[rev-vdW-DF2] Ge2Sb2S5 (space group P-3m1), sheet, 1 layer: IP = 5.8 eV
[PBE] rock-salt rubidium fluoride(001) slab, 23.0 Å slab: IP = 5.7 eV